Q: What does PET-OMat-S (machine-learned potential) give for hexagonal ordered Hf₀.₅Zr₀.₅As₀.₅P₀.₅(11-20) [P-6m2] (3.7 Å slab)?
A: The surface formation energy is 1.19 J m⁻².

Task: estimate the BEEF-vdW result for the (010) surface of NiYb [Pnma] (5.8 Å film) (remark: doubtful: it includes the strain energy of another functional's geometry).
Answer: surface formation energy 1.03 J m⁻²

Q: What does r2SCAN give for the (010) surface of Cs2Al2P2S [C2/m] (7.9 Å film)?
A: The surface formation energy is 0.45 J m⁻².

Task: estimate the PET-OMAD-S (machine-learned potential) result for rhombohedral Mg₄Pd₃Au(11-20) [R-3m] (6.7 Å slab).
Answer: surface formation energy 1.06 J m⁻²

Task: estimate the r2SCAN result for orthorhombic Mg₂La₃Au₃Sn(010) [Amm2] (19.6 Å slab).
Answer: surface formation energy 1.14 J m⁻²

Task: estimate the PBEsol result for tetragonal TbAgTe₂(001) [P-42₁m] (9.4 Å slab) (remark: not the ground state).
Answer: surface formation energy 0.35 J m⁻²

Task: estimate the r2SCAN result for trigonal Sc₃Zn₂Ga(11-20) [P-3m1] (4.7 Å slab).
Answer: surface formation energy 1.44 J m⁻²

Task: estimate the r2SCAN result for tetragonal VAu₃(100) [P4/nmm] (9.3 Å slab).
Answer: surface formation energy 1.19 J m⁻²

Task: estimate the PBEsol result for tetragonal ordered Ta₃W₀.₅Mo₀.₅(100) [I4/mmm] (6.9 Å slab).
Answer: surface formation energy 2.87 J m⁻²

Task: estimate the PET-OMat-S (machine-learned potential) result for orthorhombic MnPt₅(010) [Cmmm] (11.7 Å slab).
Answer: surface formation energy 1.76 J m⁻²

Q: What does LDA give for tetragonal In₂AlNAs₂(100) [I-4m2] (4.0 Å slab) (remark: doubtful: it includes the strain energy of another functional's geometry)?
A: The surface formation energy is 0.66 J m⁻².

Task: estimate the HISS result for the (11-20) surface of AgCuF6 [R-3] (13.1 Å film) (remark: doubtful: it includes the strain energy of another functional's geometry).
Answer: surface formation energy 0.62 J m⁻²

Task: estimate the MS-B86bl result for tetragonal InAu₂Sb(110) [P4/mmm] (5.6 Å slab) (remark: doubtful: it includes the strain energy of another functional's geometry).
Answer: surface formation energy 0.39 J m⁻²

Task: estimate the PET-OMat-S (machine-learned potential) result for orthorhombic LaGaSe₂(110) [Pmc2₁] (10.2 Å slab).
Answer: surface formation energy 0.56 J m⁻²

Q: What does PET-MAD-S 1.6 (machine-learned potential) give for NiAs-type MgTe(11-20) [P6₃/mmc] (12.5 Å slab)?
A: The surface formation energy is 0.31 J m⁻².

Q: What does r2SCAN give for tetragonal Ga₂Sn₂Bi(100) [P4/mbm] (8.5 Å slab)?
A: The surface formation energy is 0.33 J m⁻².